[r2SCAN] cubic NiP2 (Pa-3), (111) surface, no spin: surface energy σ = 1.43 J/m2
[r2SCAN] LaNi4Rh (Cmmm), (041) surface: surface energy σ = 1.85 J/m2
[r2SCAN+D3] VSb2I2 (P-3m1), (10-15) facet: surface energy σ = 0.40 J/m2
[r2SCAN] bismuth scandium sulfide (BiSc3S6) (Ia-3), (110) facet: surface energy σ = 0.56 J/m2
[r2SCAN+rVV10] Bi23MoAs8Te23Se (P1), (010) facet: surface energy σ = 0.39 J/m2
[r2SCAN] wurtz-stannite Li2CdSnS4, (230) facet: surface energy σ = 0.33 J/m2
[r2SCAN+rVV10] Ca3NF3 (Pm-3m), (100) facet: surface energy σ = 0.70 J/m2
[r2SCAN] LiSrLa3ZnSb2O12 (P1), (01-1) facet: surface energy σ = 1.05 J/m2